Calculated properties

[GGA-PBE] Zr2MoWSi8 [C222]: DOS near EF (about ±0.4 eV) = 0.311 states/eV per atom